Compound, Theory, Remark, Result
IrSn on amorphous HfO2, DFT-r2SCAN, a learned potential made the glass, workfunction of the detached gate metal 4.422 eV; unrelaxed work of separation 0.508 J m-2
"crystalline MoYN2 deposited on a-HfO2, with 2 interfacial O atoms per nm²", DFT-r2SCAN, a learned potential made the glass, workfunction of the detached gate metal 3.869 eV; unrelaxed work of separation 3.213 J m-2
Pb3Nb deposited on a-HfO2, DFT-r2SCAN, a learned potential made the glass, workfunction of the detached gate metal 3.941 eV; unrelaxed work of separation 0.370 J m-2
crystalline Ru3Re on amorphous HfO2 with 7 O/nm² between them, DFT-r2SCAN, a learned potential made the glass, workfunction of the detached gate metal 6.111 eV; unrelaxed work of separation 1.623 J m-2
"crystalline Mo3TaN4 deposited on a-ZrO2, with 2 interfacial O atoms per nm²", DFT-r2SCAN, a learned potential made the glass, workfunction of the detached gate metal 4.887 eV; unrelaxed work of separation 3.719 J m-2
"crystalline TaZrC2 deposited on a-HfO2, with 4.5 interfacial O atoms per nm²", DFT-r2SCAN, a learned potential made the glass, workfunction of the detached gate metal 4.746 eV
"crystalline Nb3Tc deposited on a-Al2O3, with 7 interfacial O atoms per nm²", DFT-r2SCAN, a learned potential made the glass, workfunction of the detached gate metal 5.205 eV; unrelaxed work of separation 2.525 J m-2
"largely disordered PdZr deposited on a-HfSiO4, with 7 interfacial O atoms per nm²", DFT-r2SCAN, a learned potential made the glass, workfunction of the detached gate metal 3.896 eV